Simulation summary

At the DFT-PBEsol level, In4Sb3As [P-43m] (remark: doubtful) shows a H$_V$ (empirical estimate) of 2.007 GPa, a longitudinal wave speed c$_L$ in a polycrystal of 3.337 km s⁻¹, a transverse sound velocity v$_t$ of the polycrystalline aggregate of 1.534 km s⁻¹ and a Debye temperature (elastic) of 160.3 K.
According to DFT-PBE, the (010) surface of W4Ag [Fmmm] (6.7 Å film) has a surface energy of 2.61 J/m².
According to DFT-PBEsol, the Ni$_3$Al$_4$ (001) surface [C2/m] (9.0 Å film) has a mean nearest-neighbor separation of 2.375 Å, a vertical distance between the film's topmost and bottommost nuclei of 7.400 Å and a shortest interatomic contact of 2.338 Å.
At the DFT (LDA) level, the (11-20) surface of Ga3Al2P3As2 [R3m] (7.8 Å film) shows an E$_{vac}$ − E$_{VBM}$ of 5.51 eV.
In the lab, bulk ZnS (zincblende, F-43m) shows a band gap of 3.8 eV (direct). According to HSE06@PBE, the cubic ZnS (110) surface (11.4 Å film) has a calculated E$_g$ of 3.59 eV.
According to MACE-MPA-0 (machine-learned potential), ordered Sr$_{0.5}$Ca$_{0.5}$TiO$_3$ [I$\bar{4}$2m] has a volume per atom of 11.9 Å³/atom.
At the optB88-vdW level, neutral interstitial C in VTaNbC$_3$ [P3m1] (24-atom cell, from the pure elements) (remark: doubtful: it includes the strain energy of another functional's geometry) shows an energy of formation of 3.80 eV.
According to DFT-PBE, In substituting for Ge (site 2 of 2) in Sn2GeSi [P3m1] (1 in 8) (remark: doubtful: it includes the strain energy of another functional's geometry) has an energy of substitution of 0.40 eV.